First-principles data

PET-OMat-S (machine-learned potential) gives Cr6N2AsP in I-42m, no. 121 a Voigt–Reuss–Hill shear modulus of 100.9 GPa, an E_Hill of 257.1 GPa, a maximum phonon frequency at Γ (simulation cell) of 621.0 cm-1, a mixing enthalpy with respect to I4/mcm Cr3NAs and I4/mcm Cr3NP of -1.062 meV per atom, a Poisson's ratio νH in the Hill approximation of 0.274 and a polycrystalline longitudinal sound velocity of 6.892 km s⁻¹.